Q: What does PBE give for the rhombohedral Cd2SeTe (11-20) surface (No. 160) (11.1 Å film)?
A: The IP is 5.37 eV.

Task: estimate the PBE result for the (001) surface plane of orthorhombic magnesium zinc oxide (Mg2ZnO3) (No. 71) (9.1 Å film).
Answer: IP 4.41 eV

Task: estimate the optB88-vdW result for the (010) surface of monoclinic HfO2 (P21/c) (10.3 Å film).
Answer: IP 3.77 eV

Q: What does r2SCAN+D4 give for a sheet of CdCl2 (R-3m) (3 layers)?
A: The IP is 8.33 eV.

Task: estimate the PBEsol result for the (100) surface of InAl2P3 (I-4m2) (4.0 Å film).
Answer: IP 5.65 eV

Q: What does HSE06 give for the chalcopyrite ZnSnAs2 (110) surface (No. 122) (8.3 Å film)?
A: The IP is 5.23 eV.

Task: estimate the HSE06@PBE result for the (010) surface plane of monoclinic hafnium molybdenum oxide (HfMoO5) (No. 8) (9.6 Å film).
Answer: IP 8.11 eV

Q: What does PBEsol give for the (11-20) surface of Pb4SnSe4Te (R3m) (4.3 Å film)?
A: The IP is 4.66 eV.

Q: What does RPBE give for the (110) surface of GeSiO4 (C2221) (10.2 Å film)?
A: The IP is 7.99 eV.

Q: What does r2SCAN give for the (010) surface plane of orthorhombic gallium aluminum arsenide (GaAl2As3) (No. 44) (12.1 Å film)?
A: The IP is 5.42 eV.

Task: estimate the WC result for the (11-20) surface plane of rhombohedral lithium tantalum niobium oxide (Li2TaNbO6) (No. 148) (10.4 Å film).
Answer: IP 6.77 eV

Q: What does HSE06 give for the (100) surface of CdZn4Te5 (I-4m2) (8.9 Å film)?
A: The IP is 5.74 eV.

Task: estimate the HSE06 result for the (001) surface of Ru2Sb2TeS (P21) (12.0 Å film).
Answer: IP 4.22 eV

Q: What does HSE06@PBE give for a nanosheet of Janus SnSSe (1 layer) (remark: doubtful)?
A: The IP is 6.77 eV.

Q: What does PBEsol give for the (010) surface plane of orthorhombic hafnium zirconium oxide (HfZrO4) (No. 59) (5.4 Å film)?
A: The IP is 4.69 eV.

Q: What does PBEsol give for the (100) surface of Ga3As2Sb (Imm2) (8.3 Å film)?
A: The IP is 4.84 eV.

Q: What does PBEsol give for the (010) surface plane of orthorhombic indium gallium aluminum antimonide (InGaAlSb3) (No. 44) (8.9 Å film)?
A: The IP is 4.64 eV.

Q: What does revPBE give for the orthorhombic GeSc2SeTe3 (010) surface (No. 44) (8.8 Å film)?
A: The IP is 4.52 eV.

Task: estimate the PBEsol result for the (10-10) surface plane of trigonal cesium indium iodide (CsInI2) (No. 164) (4.5 Å film).
Answer: IP 5.13 eV

Task: estimate the r2SCAN result for the (0001) surface of corundum-type In2O3 (R-3c) (7.4 Å film).
Answer: IP 6.73 eV
In the lab, In2O3 (Ia-3) shows an ionisation energy of 8.15 eV.

Task: estimate the TPSS result for a nanosheet of hafnium zirconium sulfide (HfZrS4).
Answer: IP 6.52 eV

Task: estimate the WC result for the (11-20) surface of wurtzite GaAs (P63mc) (6.0 Å film).
Answer: IP 5.30 eV
In the lab, GaAs (F-43m) shows an ionisation energy of 5.5 eV (sum of gap and electron affinity).

Q: What does revPBE give for the rhombohedral LiInAsCl (11-20) surface (No. 160) (4.2 Å film)?
A: The IP is 5.13 eV.

Q: What does PBE give for the (11-20) surface plane of trigonal yttrium lutetium oxide (YLuO3) (No. 156) (5.5 Å film)?
A: The IP is 3.91 eV.

Q: What does HSE06@PBE give for the (100) surface of GaAlN2 (Pmn21) (7.9 Å film)?
A: The IP is 6.60 eV.

Task: estimate the PBEsol result for the (010) surface of Ga4AlPAs4 (Cm) (4.0 Å film).
Answer: IP 5.38 eV

Task: estimate the PBEsol result for the (010) surface plane of monoclinic magnesium cadmium sulfide (MgCd3S4) (No. 11) (7.6 Å film).
Answer: IP 5.19 eV

Task: estimate the LAK result for a nanosheet of hafnium sulfide (HfS2).
Answer: IP 6.89 eV

Task: estimate the PBE result for the (110) surface plane of dreyerite (BiVO4) (5.2 Å film).
Answer: IP 7.74 eV

Task: estimate the PBE result for the (010) surface of GaAlAs2 (Pmc21) (20.8 Å film).
Answer: IP 5.01 eV

Task: estimate the HSE06@PBE result for the alpha-Ga2O3 (0001) surface (6.8 Å film).
Answer: IP 8.41 eV

Task: estimate the PBE+D3(BJ) result for a nanosheet of orthorhombic tantalum selenide (Ta2Se5) (No. 59) (2 layers).
Answer: IP 6.06 eV